With transition-state theory on r2SCAN+rVV10, we obtain for the reaction Si-H* + AlMe2(OiPr) → Si-Me* + AlHMe(OiPr) (ligand's swap with surface hydrogen) on hydrogen-passivated Si(100)-2×1 surface with one H bonded to each dimer Si atom (1.18 nm² surface cell) (remark: not checked against measurements) a log10 of the rate constant of crossing the barrier in s⁻¹ (from the adsorbed state, 100 °C) of -2.5, a log10 of the rate constant of crossing the barrier in s⁻¹ (from the adsorbed state, 200 °C) of 0.4, a log10 of the rate constant of crossing the barrier in s⁻¹ (from the adsorbed state, 300 °C) of 2.3 and a log10 of the rate constant of crossing the barrier in s⁻¹ (from the adsorbed state, 400 °C) of 3.7.